Task: estimate the r2SCAN ΔSCF on r2SCAN+rVV10 geometries result for a Cl atom (in Cl5W; bonded to W; Cl-W 2.26 Å; one of 2 alike) of reacted WCl6 (split into Cl5W (on Hf and O) and Cl (on Hf)) on bare (-111) surface of monoclinic HfO2 (coverage 0.76 per nm²) (remark: not checked against measurements; other products may be lower).
Answer: initial-state contribution to the chlorine 2p3/2 chemical shift from chlorine bonded to tungsten in WCl6 vapour -0.20 eV